Simulation summary

sapphire (aluminum oxide), pair made of Si substituting for Al and Ca substituting for Al, charge +2, spin 1, about C1 symmetry, nucleus: O with 3 Al at 1.86 to 1.93 Å and 1 Ca at 2.14 Å, 2.15 Å from the atom with the most spin | DD-PBE0 on HSE06 geometries | isotropic hyperfine interaction with the oxygen-17 nucleus: -35.0 MHz | electron–nuclear dipolar coupling constant T for ¹⁷O (A∥ = A_iso + 2T): -31.9 MHz | ¹⁷O nuclear quadrupole coupling e²Qq/h: -5.78 MHz | ∫(ρ↑ − ρ↓) dV over the atom's Voronoi cell: 0.376 electrons
o-hafnia (Pca21), pair made of Ti substituting for Hf and C substituting for O, charge +1, spin 1/2, on the O site with 3 Hf at a mean 2.10 Å, about C1 symmetry, nucleus: O with 3 Hf at 2.04 to 2.12 Å, 2.64 Å from the atom with the most spin | r²SCAN on HSE06 geometries (remark: this charge is never the stable one; the electron may be partly the host's own; in a test radical the isotropic part was over 25% off the all-electron value) | isotropic hyperfine interaction with the oxygen-17 nucleus: -13.1 MHz | electron–nuclear dipolar coupling constant T for ¹⁷O (A∥ = A_iso + 2T): -4.23 MHz